Calculated properties

| Formula | Symmetry | System | Method | Remark | Result |
|---|---|---|---|---|---|
| wurtzite GaN | P63mc | B on Ga's site next to Be on Ga's site, charge 0, spin 1/2, about Cs symmetry, nucleus: N with 1 B at 1.60 Å and 2 Ga at 2.01 Å, with the most spin | DD-PBE0 on HSE06 geometries | - | ¹⁴N Fermi contact hyperfine constant 30.0 MHz; axial part b of the ¹⁴N hyperfine interaction (A∥ = a_iso + 2b) 37.2 MHz; ¹⁴N NQCC 3.87 MHz; atomic spin population (Voronoi partitioning) 0.789 electrons |
| bare NiAl(110) | - | O atom (bonded to W, and to Al of the surface) of intact adsorbed WOCl4, coverage 1.08 per nm² | RPBE ΔSCF on r2SCAN+rVV10 geometries | its lab check passed, but had no case like this; partly dissociated, with a bond stretched by over 18% | O 1s BE (vs. E_F, one-point calibration to experiment) 530.68 eV |
| bond-cleaving attack of water, assisted by NH3, on the Si–O bond of the SiON cluster model Si(NH2)(OH)2-OSiH3 in the aqueous phase | - | 3 additional explicit water molecules, 1 M etchant, associative mechanism | PBE0-D3(BJ)/SMD//B3LYP-D4 | this method missed its lab check | Gibbs free energy of association of the separated reactants into the reactant complex at 25 °C 11.7 kJ mol⁻¹; Gibbs free energy of the first transition state (Si-O bond formation and H transfer) relative to the separated reactants at 25 °C 44.3 kJ mol⁻¹; relative Gibbs energy of the intermediate adduct (25 °C, separated reactants taken as zero) 10.9 kJ mol⁻¹; G(TS2) − G(separated reactants) for the Si–O bond-breaking step at 25 °C 53.2 kJ mol⁻¹; Gibbs free energy of the product complex relative to the separated reactants at 25 °C 13.8 kJ mol⁻¹ |
| molybdenum | Im-3m, No. 229 | substitutional-interstitial Ru-H pair (Ru on the Mo site), separated by 3.61 Å, 1 host atom adjacent to both, 4 Mo around H, 108-site supercell | PBEsol on rescaled r2SCAN geometries | not checked against measurements | pair binding energy (positive when binding is favorable) -0.002 eV |
| Si(100)-(2×1) with the dangling bond of every dimer atom saturated by one Cl | - | surface Cl atom (bonded to Al of the adsorbate; 0.9 Å above the adsorbate-free surface's top heavy atom) beside reacted Al(NMe2)3 (turned into C6H18AlClN3 (with Cl from the slab, on Si)), adsorbate coverage of 0.85 per nm² | r2SCAN ΔSCF on r2SCAN+rVV10 geometries | its lab check passed, but had no case like this; other products may be lower | Cl 2p3/2 binding energy (referenced to the vacuum level of the adsorbate-free surface, calibrated to one measured line) 203.55 eV |
| H2_ads + I_ads -> HI_ads + H_ads on Ti5Si3(0001) (mixed Si/Ti-terminated) | - | - | RPBE//rev-vdW-DF2 | not checked against measurements; the program warned about an electronic state | reaction energy for separately adsorbed reactants and products 1.14 eV |
| the reaction Ti(CH3CH(CH3)O)* → Ti(CH3C(CH3)O)* + H* on Si/Ti-terminated C54-TiSi2(131) (axes a < b < c) | - | - | optB88-vdW//rev-vdW-DF2 | this method puts whole depositions too far uphill | reaction energy for separately adsorbed reactants and products 0.39 eV |
| hydroxylated cubic bixbyite In2O3(111) (3.4 bridging OH/nm²) | - | O atom (in CHO2; bonded to C, and to In of the surface; accepting an H bond from O; one of 2 alike) of reacted HCOOH (split into CHO2 (on In) and H (on O)), adsorbate coverage of 0.56 per nm² | PBEsol ΔSCF on r2SCAN+rVV10 geometries | other products may be lower | O 1s binding energy (referenced to the vacuum level of the adsorbate-free surface, calibrated to one measured line) 536.60 eV; XPS chemical shift of O 1s from the substrate component 2.54 eV |
| amorphous oxide with a metal composition of In:Ga:Zn = 10:1:1 | - | O atom (bonded to 1 In and 3 Zn at 1.92 to 2.30 Å), undefected host, quenched structure no. 5 | LAK on r2SCAN geometries | such values missed their lab check; a learned potential made the glass | ¹⁷O quadrupole coupling C_Q (eQV_zz/h) -2.13 MHz |
| a-HfO2-coated a-In3GaZn2O8 | - | O atom (bonded to 2 In at 2.15 to 2.17 Å and 2 Hf at 2.22 to 2.33 Å; 4.5 Å from the defect's centre; 0.8 Å into the amorphous In3GaZn2O8 from the interface) at an O vacancy (charge +2; 0.1 Å into the amorphous HfO2 from the interface) in a stack | r2SCAN ΔSCF on HSE06 geometries | atoms' shifts narrowly missed their lab check; one small model of the interface; includes a wider rearrangement of the stack; atoms move off their sites | O 1s chemical shift from the average binding energy in the bulk-like region of the amorphous In3GaZn2O8 in the absence of the defect 0.26 eV |
| V(001)/P4mm-BaTiO3(001)/V(001) junction in short circuit | - | 17 cation planes thick, ending in BaO, bcc V strained to fit the film, started as one domain, polarity named as it started | PBEsol on r2SCAN+rVV10 geometries | not checked against measurements; the electrode is strained by up to 5.9%; the film split into two opposed domains, so its polarization and field are only means; carriers spilled into the film in r2SCAN+rVV10, so barriers and fields reflect a pinned band edge, not the interface; rough, as the potential in the film isn't linear | out-of-plane electric field E_z inside the film (negative if antiparallel to P) -0.1 MV/cm |
| bare β-Si3N4(0001) | - | C atom (bonded to H and 2 C; C-C 1.36 to 1.48 Å; one of 4 alike) of adsorbed MgCp2 (with a ligand detached from its metal), coverage 0.67 per nm² | r2SCAN+rVV10 | the surface is metastable, as it has a lower form; partly dissociated, with a bond stretched by over 18%; at best metastable, as a reacted form is lower | carbon–hydrogen bond length 1.08 angstrom; vertical position with respect to the top non-H surface atom prior to adsorption 2.4 angstrom |
| zirconium disilicide | Cmcm, No. 63 | Pd diffusing interstitially, unit cell chosen so that c < a < b | optB86b-vdW on r2SCAN geometries | not checked against measurements | migration barrier within the (010) plane 2.41 eV; upper bound on the migration barrier for three-dimensional diffusion 4.77 eV; dissolution energy of Pd at the rate-limiting saddle point (reference: bulk palladium) 2.38 eV |
| hydroxylated rutile SnO2(110) with 4.7 terminal OH and 4.7 bridging OH per nm² | - | reaction O-Sn(tBu)(NMe2)2* + H2O → O-Sn(tBu)(NMe2)(OH)* + HNMe2 (co-reactant's ligand exchange; following O-H* + Sn(tBu)(NMe2)3 → O-Sn(tBu)(NMe2)2* + HNMe2; the grafted Sn is bonded to one O of the surface), 1.29 nm² slab cell | rev-vdW-DF2//r2SCAN+rVV10 | r2SCAN+rVV10 missed its lab check on barriers; a lower path may exist; other bonds change too; sensitive to the slab's thickness | reverse reaction barrier relative to the adsorbed product state 0.56 eV; overall energy barrier including desorption (largest rise from any state to a later one) 0.46 eV |
| Ti2AlN | P63/mmc | MAX-phase structure, in shear on (0001) along [2-1-10], other stresses relaxed | PBEsol | not checked against measurements | engineering shear strain γ at the ideal shear strength 15.1 % |
| clean Al(111) | - | surface Al atom (bonded to 6 Al, and to Cl of the adsorbate; 0.3 Å above the adsorbate-free surface's top heavy atom) beside the adsorbed product of the step BCl3 → BCl2* + Cl*, adsorbate coverage of 0.91 per nm² | r2SCAN+rVV10 | the product may have lower forms | minimum Al–Al bond length 2.82 angstrom; Al-Al bond length (max) 2.88 angstrom; d(Al–Cl_ads) 2.19 angstrom |
| clean Ta(110) | - | C atom (in C5H12AlO; bonded to 3 H and C, and to Ta of the surface) of reacted AlMe2(OiPr) (split into C5H12AlO (on Ta) and H (on Ta)), adsorbate coverage of 0.81 per nm² | r2SCAN ΔSCF on r2SCAN+rVV10 geometries | not checked against measurements; other products may be lower | core-level C 1s binding-energy shift (relative to C bonded to 3 H and C in gaseous AlMe2(OiPr), after adding the adsorbate-free surface's work function) -0.72 eV; initial-state part of the C 1s shift (relative to C bonded to 3 H and C in gaseous AlMe2(OiPr), after adding the adsorbate-free surface's work function) 2.22 eV; final-state (screening) part of the C 1s shift (relative to C bonded to 3 H and C in gaseous AlMe2(OiPr), after adding the adsorbate-free surface's work function) -2.94 eV |
| TiN/Al0.67Sc0.33N/TiN stack in short circuit ((0001)-oriented wurtzite film, Ti-terminated (111) electrodes) | - | 8 cation planes, ordered alloy, zigzag minority-cation chains, rock-salt TiN matched to film, abrupt, single domain, W-for-metal swap in the first electrode plane at the top interface, polarized away from the top interface | LDA on r2SCAN+rVV10 geometries | the same calculation in HSE06 missed its lab check; the electrode is strained by up to 5.6%; an electrode reconstructed | electron Schottky barrier height with polarization pointing away from the interface 0.52 eV; n-type Schottky barrier with polarisation pointing towards the interface 1.38 eV; p-type Schottky barrier with polarisation pointing away from the interface 2.33 eV; φ_Bp at the interface where P points from the film into the electrode 1.48 eV |
| hcp Co | P63/mmc | Ga on Co's site next to a vacancy of Co, in the lowest form on its migration path | PBEsol | a rival form or path lies close; the same calculation in RPBE missed its lab check | relaxation volume -1.3 Å3 |
| amorphous oxide with a metal composition of In:Ga:Zn = 2:3:1 | - | Ga atom (bonded to 4 O; 3.45 Å from the defect) at an O vacancy holding one H (charge +1; as H on metal; the missing O was bonded to 1 In, 1 Ga and 1 Zn; nearest metals In at 1.7 Å, Zn at 2.1 Å, Ga at 2.4 Å, In at 3.2 Å and In at 3.4 Å) | r2SCAN | such values missed their lab check; a learned potential made the glass; includes a lasting rearrangement of the glass | ⁷¹Ga C_Q -14.0 MHz; quadrupolar asymmetry parameter η_Q 0.77 |
| amorphous In-Ga-Zn oxide (In:Ga:Zn = 1:3:6) | - | O atom (bonded to 2 Ga and 1 Zn; 3.71 Å from the defect) at an O vacancy (charge +2; the missing O was bonded to 1 Ga and 3 Zn; nearest metals Zn at 2.2 Å, Ga at 2.3 Å, Zn at 2.5 Å, Zn at 2.6 Å and Ga at 3.1 Å) | r2SCAN | not checked against measurements; a learned potential made the glass; includes a lasting rearrangement of the glass; without the cell's charged background, about 0.2 eV higher per unit of positive charge; with the core hole its sign may differ | ΔE_B(O 1s, initial state) with respect to the pristine-film O average -0.18 eV; O 1s BE shift (initial state only, same atom, defective minus pristine) -0.41 eV |
| monoclinic ZrO2, space group P21/c, with Y on 6.25% and V on 6.25% of cation sites | - | zero pressure, one Zr28Y2V2O64 SQS | PBEsol | - | orientationally averaged static dielectric constant, clamped cell 22.7; lowest principal static κ at fixed strain 17.7; second-largest principal static permittivity at constant strain 23.9; ε_max^S (static, largest principal value) 26.5 |
| zinc-blende gallium arsenide | - | N–H complex (N_As–H_i), charge 0, spin 1/2, about C3v symmetry, nucleus: H with 1 N at 1.04 Å, part of the defect, 2.19 Å from the atom with the most spin | HSE06 | - | A_iso(¹H) -28.2 MHz; axial component b of the ¹H hyperfine tensor (with A∥ = a + 2b) 21.9 MHz; atomic spin population (Voronoi partitioning) 0.199 electrons; net s-electron spin within the atom's projector augmented-wave sphere -0.006 electrons; l = 1 component of the spin population in the atom's PAW sphere 0.014 electrons |
| bare Rh(111) | - | ordered monolayer of the phosphonic acid C7H9O3P (R-PO(OH)2 → RPO3H* + ½ H2, R = benzyl), 4.6 molecules per nm², 2 per cell | optB88-vdW on rev-vdW-DF2 geometries | this kind of calculation missed its lab check; such changes were mostly too negative; noisy by about 0.05 eV | ΔΦ -1.82 eV |
| diamond(100)(2×1) with each dimer atom capped by one H | - | etch step H(g) → H (on its neighbour C), with the surface's C-C parted (the first reaction of H• near the C-C back bond of (*C)2(*CH)CH), lateral cell area of 1.01 nm² | ωB97M-V//r2SCAN+rVV10 with a CCSD(T) cluster correction | not checked against measurements | initial-state adsorption energy E_ads (negative values indicate binding) 0.00 eV; product energy with respect to the separated reactants 0.80 eV |
| α-cristobalite SiO2(101) with 4.9 single silanols per nm² | - | band of the rock of CH3 bonded to C (the 3rd highest in wavenumber of 3 such; one mode per cell) at the reacting site after the step O-H* + Mo(NtBu)2(NMe2)2 → O-Mo(NtBu)2(NMe2)* + HNMe2, 1.6 nm² cell | r2SCAN+rVV10 | such values missed their lab check in r2SCAN+rVV10; the product may have lower forms; less sure, as it couples to atoms that were held | harmonic vibrational wavenumber ν̃ 569 cm⁻¹; harmonic frequency with H replaced by D 505 cm⁻¹ |
| Si-C bond-breaking step in wet etching of low-k OSG (modeled by the Si(OH)3-CH3 cluster) by aqueous F⁻ | - | 2 additional explicit water molecules, 1 M etchant, associative mechanism | ωB97M-V/SMD//B3LYP-D4 | this method missed its lab check | Gibbs free energy of association of the separated reactants into the reactant complex at 25 °C 0.4 kJ mol⁻¹; first transition-state free energy referenced to the reactants at infinite separation (silicon–fluorine bond formation, 25 °C) 42.9 kJ mol⁻¹; relative Gibbs energy of the intermediate adduct (25 °C, separated reactants taken as zero) 29.6 kJ mol⁻¹; free energy of the second transition state (Si–C bond breaking and hydrogen transfer) relative to the isolated reactants at 25 °C 144.7 kJ mol⁻¹; Gibbs free energy of the product complex relative to the separated reactants at 25 °C -66.4 kJ mol⁻¹ |
| gaseous GaMe(iPr) | - | name: isopropyl(methyl)gallium | G0W0@ωB97X-D3(BJ)//ωB97X-D3(BJ) | not checked against measurements | binding energy of occupied level 1, counted from the highest, with levels of like energy grouped 6.9 eV; binding energy of occupied level 2, counted from the highest, with levels of like energy grouped 8.9 eV; binding energy of occupied level 3, counted from the highest, with levels of like energy grouped 9.5 eV; binding energy of occupied level 4, counted from the highest, with levels of like energy grouped 12.2 eV; binding energy of occupied level 5, counted from the highest, with levels of like energy grouped 12.2 eV; binding energy of occupied level 6, counted from the highest, with levels of like energy grouped 12.8 eV |
| aqueous-phase scission of the Si-C linkage by H3PO4 in the Si(OSiH3)(OH)2-CH3 cluster representing a low-κ SiCOH dielectric | - | 3 extra explicit H2O, [etchant] = 1 M, direct route, no adduct | ωB97M-V/SMD//B3LYP-D4 | this method missed its lab check; a lower path may exist | ΔG‡ at 25 °C (maximum rise in G from the reactants or any prior minimum) 180.4 kJ mol⁻¹; common logarithm of the transition-state theory (TST) rate per bond per second in 1 molar etchant at 25 °C -18.8; log_10 of the second-order transition-state theory rate constant per bond in M⁻¹ s⁻¹ (25 °C, dilute limit) -18.8 |
| gas-phase proton-transfer reaction MoHCl4 + H2 → MoH2Cl3 + HCl | - | - | r2SCAN-D4//ωB97X-D3(BJ) | the same calculation in ωB97M-V missed its lab check on transition metals' reaction enthalpies | enthalpy change of the reaction at 298 K 58.2 kJ mol⁻¹ |
| amorphous Al2SiO5 | - | reaction Si-O + HCl → Si-Cl + H-O of one molecule with one Si-O bond, at one 1.57 Å bond picked for a low transition state, with the attacked Si bonded to 4 O, and the leaving O to 1 Si and 1 Al at an angle of 134° to the bond | PBE0-D3(BJ) on r2SCAN+rVV10 geometries | not checked against measurements; a learned potential made the glass; other bonds change too; the search is unsure in glasses with a metal; includes a lasting rearrangement of the glass | E(pre-reaction complex) − E(empty glass) − E(free molecule) 0.29 eV |
| one additional S atom incorporated in an amorphous Ta36Si14N50 matrix | - | averaged over structural models, ZPE neglected | PBEsol on rescaled r2SCAN geometries | not checked against measurements; a cell of the glass isn't fully settled; the settled glass's own saddles weren't calculated, which makes the barrier unsure; leaves out a cell with no converged saddle; for H in metallic glasses such barriers are mostly above the measured ones; a learned potential made the glass | activation energy Q_p for permeation from gaseous triplet S2 on a per-atom basis 1.79 eV |